Simulation summary

With DFT-HSE06, we obtain for the (11-20) surface plane of Al$_{3}$BiAsSb (P3m1) (t$_{film}$ = 8.6 Å) an ionisation energy of 5.13 eV.
Calculations on Br substituting for Se (site 5 of 7) in Pt5S3Se7 (P3m1) (14.3% Br) with rev-vdW-DF2 yield a density of states within about 0.4 eV of the Fermi energy of 0.330 states/eV per atom.
With rev-vdW-DF2, we obtain for a 2D form of MgCl$_{2}$ (Pmma) (1L) a hole effective mass m$_{h}$* harmonically averaged over directions of 1.048 mₑ.
Calculations on the (11-20) surface plane of SbAs (R3m) (t$_{film}$ = 6.1 Å) with DFT-PBEsol yield a surface energy γ of 0.56 J m⁻².
With DFT-PBEsol, we obtain for the (001) surface plane of C54-TiSi$_{2}$ (t$_{film}$ = 4.2 Å) a density of states within about 0.2 eV of the Fermi energy of 0.775 states/eV per atom.
Calculations on the (010) surface plane of GeSi$_{2}$N$_{4}$ (P2$_{1}$/m) (t$_{film}$ = 7.4 Å) with DFT-PBEsol yield an electron affinity (EA) of 4.90 eV.
With PBE+D3(BJ), we obtain for a neutral tungsten monovacancy (VW) in WMoS$_{4}$ (R3m) (supercell size: 24 atoms) an average outward movement of the atoms coordinating the defect site of -0.001 angstrom and a max. displacement of host atoms of 0.080 angstrom.
With DFT (LDA), we obtain for the (11-20) surface plane of AlB2-type CrB$_{2}$ (t$_{film}$ = 5.9 Å) a net magnetic moment μ of 0.12 μ_B/atom.